{"formula": "Heusler Rh2MnGe", "sg": "Fm-3m", "xc": "rVV10", "m_spin(Rh) [μ_B]": 0.00, "m_spin(Mn) [μ_B]": 3.49}
{"formula": "HfRh", "sg": "Pm-3m", "xc": "PBE+D3", "m_spin(Rh) [μ_B]": 0.00}
{"formula": "pyrite-type RhSe2", "sg": "Pa-3", "xc": "rVV10", "m_spin(Rh) [μ_B]": 0.00}
{"formula": "HoRh", "sg": "Pm-3m", "xc": "SCAN", "remark": "4f moments left out", "m_spin(Rh) [μ_B]": 0.00}
{"formula": "B2 YRh", "sg": "Pm-3m", "xc": "hybrid DFT (HSE06)", "m_spin(Rh) [μ_B]": 0.14}
{"formula": "Heusler Rh2MnSn", "sg": "Fm-3m", "xc": "DFT (r2SCAN)", "m_spin(Rh) [μ_B]": 0.52, "m_spin(Mn) [μ_B]": 4.01}
{"formula": "Rh2FeSn", "sg": "I4/mmm", "xc": "RPBE", "m_spin(Rh) [μ_B]": 0.41, "m_spin(Fe) [μ_B]": 3.22}